the gas-phase dissociative electron attachment e⁻ + ZnH(iPr) → Zn(iPr)⁻ + H was studied in B2GP-PLYP-D3(BJ)//ωB97X-D3(BJ) (remark: not checked against measurements), where its 0 K thermochemical threshold energy equals 2.39 eV.
O2 adsorbed on bare GaAs(110) (coverage 0.74 per nm², intact) was studied in r2SCAN+rVV10 (remark: a bond of the surface opens), where its net charge of the adsorbed species by Bader partitioning equals -1.34 e, its vacuum level shift ΔE_vac due to adsorption equals 0.03 eV and its absolute Hirshfeld spin moment of the adsorbate equals 0.00 μB.
the gas-phase dissociation RhMe(CO)4⁺ → RhMe(CO)3 + CO⁺ was studied in ωB97M-V//ωB97X-D3(BJ) (remark: not checked against measurements), where its dissociation energy at 0 K equals 7.01 eV.
An O atom (bonded to 2 Hf at 1.99 to 2.54 Å and 1 Zr at 2.04 Å; 2.7 Å from the defect's centre; 3.1 Å into the orthorhombic Hf0.5Zr0.5O2 from the interface) at an O vacancy (charge -2; 5.7 Å into the orthorhombic Hf0.5Zr0.5O2 from the interface) in a stack of orthorhombic Hf0.5Zr0.5O2(100)/amorphous SiO2 stack was studied in r2SCAN ΔSCF on HSE06 geometries (remark: atoms' shifts narrowly missed their lab check; one small model of the interface; the alloy is an ordered stand-in), where its core-level O 1s binding-energy shift (relative to the mean line inside the orthorhombic Hf0.5Zr0.5O2 without the defect) equals -0.91 eV.
the gas-phase DEA reaction e⁻ + InH → In⁻ + H was studied in PBE0-D3(BJ)//ωB97X-D3(BJ) (remark: not checked against measurements; an atom's spin-orbit lowering may be too small), where its 0 K thermochemical threshold energy equals 1.99 eV.
Within LDA, polar orthorhombic (Pca21) Hf0.5Zr0.5O2 with Ga on 6.25% of the cation sites and compensating vacancies on 1.56% of the O sites (biaxially strained (+2%) (001) film, one Hf15Zr15Ga2O63 special quasi-random supercell, monodomain state, direction 1 the long axis and direction 3 the polar axis, with P measured from fluorite) (remark: not checked against measurements) is found to have a stiffness coefficient C44 of 73 GPa, a stiffness coefficient C55 of 58 GPa and a stiffness coefficient C66 of 91 GPa.
Within LAK on r2SCAN geometries, an O atom (bonded to 2 In and 2 Ga; 3.79 Å from the defect) at an O vacancy (charge +2; the missing O was bonded to 3 In; nearest metals In at 2.3 Å, In at 2.5 Å, In at 2.7 Å, In at 3.2 Å and Ga at 3.5 Å) in amorphous InGaZnO4 cooled from the melt at 270 K/ps (remark: such values missed their lab check; a learned potential made the glass) is found to have a ¹⁷O quadrupole coupling C_Q (eQV_zz/h) of 2.64 MHz.
β-magnesium silver antimonide (cell and coordinates from the r²SCAN meta-GGA) was studied in r2SCAN with spin–orbit coupling, where its ρλ along the a axis at constant λ equals 69.3 ×10⁻¹⁶ Ω m², its product of bulk resistivity and electron mean free path for current along c, with constant mean free path equals 78.0 ×10⁻¹⁶ Ω m² and its ratio λ/⟨σ⟩ of mean free path to direction-averaged conductivity (constant λ) equals 72.0 ×10⁻¹⁶ Ω m².